compound	symmetry	system	method	remark	result
amorphous gallium-zinc oxide (2:1 Ga:Zn)	-	O atom (bonded to 2 Ga and 2 Zn; 2.47 Å from the defect) (the higher in coupling of 2 such) at an O vacancy with one H 2.5 Å away (charge -1; as H on metal; the missing O was bonded to 2 Ga and 2 Zn; the metals nearest to the vacant site are Zn at 1.6 Å, Ga at 2.1 Å, Ga at 2.2 Å, Zn at 2.4 Å and Ga at 3.6 Å)	HSE06 on r2SCAN geometries	such values missed their lab check; a learned potential made the glass; metals trap two of the electrons	electric quadrupole coupling constant C_Q of the O-17 nucleus -2.71 MHz
interstitial Y in a-Si:H with 10 at.% H	-	charge 0, mean over cells' lowest sites	r²SCAN	not checked against measurements; a learned potential made the glass; charge or spin leaves the guest in some cells; the glass settled further in some cells	insertion energy relative to bulk Y -1.16 eV; solution energy relative to an isolated Y atom -5.27 eV
bare Si(100) p(2x2) slab with tilted dimers	-	one impact of a neutral 25 eV Br atom, incident along the normal, on a line that passes 1.79 Å from Si at the top and 0.84 Å from Si 1.4 Å below the top, slab at 0 K, at the moment of the greatest force on the projectile	r2SCAN+rVV10 on r2SCAN geometries	not checked against measurements; one trajectory, not a mean	system potential energy measured from that of the unperturbed target and the free projectile 1.48 eV
stack of 5 WSe2 monolayers in AbA BcB CaC BcB CaC order	-	sites lettered from the bottom, anions in capitals	rev-vdW-DF2	not checked against measurements; sensitive to the choice of valence shells	interlayer binding energy per unit area per interface 22.47 meV/Å²
AlTi2N	P6_3/mmc	V_Ti–O complex, O next to 3 Al and 1 Ti	r²SCAN	-	minimum O-Al distance 1.84 angstrom; minimum O-Ti distance 2.10 angstrom; distance from O to the nearest occupied ideal Al lattice site 1.72 angstrom; shortest O–V_Ti distance 2.3 angstrom
a-HfO2 between platinum (111) contacts	-	Pt atom (bonded to 1 N at 1.96 Å, 7 Pt at 2.71 to 2.83 Å and 1 Hf at 3.50 Å; bonded to the added N; in the electrode's outer plane) at interstitial N (0.9 Å outside the electrode's outer plane) in a stack	r2SCAN ΔSCF	atoms' shifts narrowly missed their lab check; one small model of the interface; the stack has a lower, rebuilt form	Pt 4f core-level shift (CLS) referenced to the same atom in the defect-free cell 0.74 eV
SiO2 (amorphous, 4.1 surface F per nm²)	-	surface O atom (bonded to 2 Si, and to Hf of the adsorbate; 2.0 Å below the adsorbate-free surface's top heavy atom; one of 2 alike) beside intact adsorbed HfF4, coverage 0.69 per nm²	PBEsol ΔSCF on r2SCAN+rVV10 geometries	its lab check passed, but had no case like this; one small patch, and a learned potential made the glass; the surface is metastable, as it has a lower form	binding energy Eb of the oxygen 1s level with respect to the vacuum level of the surface without adsorbates (calibrated to one measured line) 539.13 eV; O 1s binding energy shift relative to the substrate peak 0.35 eV
beta-gallium sesquioxide	C2/m	Ga-site Ta, octahedral Ga site, charge +2	r2SCAN + T-matrix	not checked against measurements; the defect's scattering is probably a little low; a charged defect's resonance can depend on the cell's size	lowest phonon scattering resonance frequency (sharp or broad) from phase-shift analysis 2.3 THz
β-phase Si3N4(0001) with 6.0 nm⁻² OH and 6.0 nm⁻² NH, with 2.0 nm⁻² OH exchanged for Br	-	1.50 nm² cell	r2SCAN+rVV10	the starting surface has a lower form	back-bond scission count per cell 0
N2H4(ads) → NH2NH(ads) + H(ads) on Ir(211) at a F precoverage of 12.8 nm⁻²	-	1.09 nm² cell	rev-vdW-DF2	not checked against measurements; the layer rearranges into a higher form than its reference, and a lower one may exist	reaction energy at infinite separation of the adsorbed species 0.98 eV
bilayer of boron phosphide on MoSSe (Se-Mo-S from the bottom) in AbA Bc stacking	-	sites lettered from the bottom, anions in capitals, strained to a common lattice	optB86b-vdW	not checked against measurements	ΔV (top vacuum − bottom vacuum) -520.7 mV; in-plane rigid-layer mode frequency 28.6 cm^-1; wavenumber of the rigid-layer breathing mode 58.7 cm^-1
Cl-substituted 2H-MoS2 (P63/mmc, 1.56% of S replaced, N_Cl = 5.8×10²⁰ cm⁻³)	-	bulk layered crystal, periodic array of neutral dopants, at the undoped r2SCAN+rVV10 lattice, site symmetry m, no spin-orbit coupling	TASK on r2SCAN+rVV10 geometries	not checked against measurements; another form is close in energy, and other methods may prefer it	ΔE on doping (lowest sublevel of the split CB edge, majority spin) -0.115 eV; fraction of the majority-spin conduction-band-edge spectral weight in the lowest of its split levels 10 %; doping-induced conduction band edge shift ΔEc for the second split level from the bottom (majority spin) -0.043 eV; spectral weight of level 2 (second-lowest in energy) of the split conduction band edge, majority spin 46 %; shift on doping of the third-lowest level of the split conduction band edge (majority spin) 0.041 eV; w3 of the split conduction band minimum (majority spin) 31 %
hafnium zirconate (HfZrO4)	P-1	Hf-site Fe, an ordered alloy	HSE	this method missed its lab check	lower limit of the stable charge states -2 e
amorphous indium-zinc oxide (2:1 In:Zn)	-	O atom (bonded to 4 In at 2.12 to 2.40 Å), defect-free, quenched sample 4	LAK on r2SCAN geometries	such values missed their lab check; a learned potential made the glass; the sign means little, as η is near 1	electric quadrupole coupling constant C_Q of the O-17 nucleus 2.23 MHz
cubic diamond (carbon)	-	defect pair of substitutional N and substitutional S, charge 0, spin 1/2, about Cs symmetry, nucleus: C with 3 C at 1.49 to 1.53 Å and 1 S at 1.77 Å, 1.77 Å from the atom with the most spin	r2SCAN on HSE06 geometries	this charge is never the stable one; in a test radical the isotropic part was over 25% off the all-electron value	¹³C Fermi contact term a 166 MHz; ¹³C anisotropic hyperfine parameter b (A∥ = a + 2b) 11.0 MHz
baddeleyite (zirconium(IV) oxide)	-	Zr-site Nb, charge 0, spin 1/2, about C1 symmetry, nucleus: Zr with 7 O at 2.04 to 2.28 Å, 3.32 Å from the atom with the most spin	DD-PBE0 on HSE06 geometries	hardly checked against measurements for such a metal; the isotropic part is numerically unsure by about 3 MHz; the isotropic part lacks core polarization	⁹¹Zr isotropic hyperfine coupling constant -4.05 MHz